cubic GaP (gallium phosphide) [F-43m, #216], under (111)[-1-12] shear, all other stress components relaxed / r2SCAN / separation of the gallium–phosphorus neighbours most extended by the load when sheared to 17.5% strain 2.402 Å / separation of the gallium–phosphorus neighbours most extended by the load when sheared to 21% strain 2.425 Å / separation of the gallium–phosphorus neighbours most extended by the load when sheared to 24.5% strain 2.457 Å / separation of the gallium–phosphorus neighbours most extended by the load when sheared to 28% strain 2.496 Å / separation of the gallium–phosphorus neighbours most extended by the load when sheared to 30.2% strain 2.526 Å / separation of the gallium–phosphorus neighbours most extended by the load when sheared to 31.5% strain 2.545 Å